DFT results

PdPtAg₂ [F222, #22]
functional: HISS
D(E) averaged from about 0.4 eV below to about 0.4 eV above EF: 0.304 states/eV per atom
ΔE_mix vs. I41/amd PdAg and I41/amd PtAg: 10.77 meV per atom

L12 CrNi₃ [Pm3̄m, #221]
functional: rev-vdW-DF2
D(E) averaged from about 0.4 eV below to about 0.4 eV above EF: 1.272 states/eV per atom
spin polarization ratio near the Fermi energy: 64.25 %
maximum local spin moment: 2.146 Bohr magnetons

ScRh₃B₂ [P6/mmm, #191]
functional: r2SCAN-L
D(E) averaged from about 0.4 eV below to about 0.4 eV above EF: 0.437 states/eV per atom

Ir₂CdAl [Cmmm, #65]
functional: r2SCAN meta-GGA
D(E) averaged from about 0.4 eV below to about 0.4 eV above EF: 0.374 states/eV per atom